Simulation summary

compound; system; method; result
α-cristobalite SiO2(101) with 4.9 single silanols per nm²; "etch step (*O)2Si(OH)2 + H2O(g) → (*O)Si(OH)3 + *OH (H2O breaking the Si-O back bond; once the site has reacted with 1 H2O), 1.63 nm² cell"; r2SCAN+rVV10; "Si-O distance at the transition state (a bond that the reaction forms) 1.77 Å; O-H distance at the transition state (a bond that the reaction forms) 1.29 Å; O-H distance at the transition state (a bond that the reaction breaks) 1.15 Å; Si-O distance at the transition state (a bond that the reaction breaks) 2.00 Å; lower bound on the transition state's imaginary frequency 768 cm-1"
mono-H-terminated Si(111), one H per top-layer Si; "etch step (*Si)2SiF2 + H2O(g) → (*Si)SiF2(OH) + *SiH (H2O breaking the Si-Si back bond; once the site has reacted with 1 HF), in-plane supercell area: 1.15 nm2"; r2SCAN+rVV10; "Si-O distance at the transition state (a bond that the reaction forms) 1.77 Å; Si-H distance at the transition state (a bond that the reaction forms) 1.85 Å; O-H distance at the transition state (a bond that the reaction breaks) 1.17 Å; Si-Si distance at the transition state (a bond that the reaction breaks) 3.03 Å; lower bound on the transition state's imaginary frequency 959 cm-1"